Computed values

When LaSbTe3 [#4] is calculated with r²SCAN+rVV10, the volume is 32.6 Å³ per atom.

When VSnO2 [#14] is calculated with r²SCAN+U+rVV10, the volume is 15.0 Å³ per atom.

We ran r2SCAN meta-GGA on NbCu3O4 [#121] and found that its volume is 12.4 Å³ per atom.

We ran r2SCAN meta-GGA on GaCo2B [#25] and found that its volume is 9.7 Å³ per atom.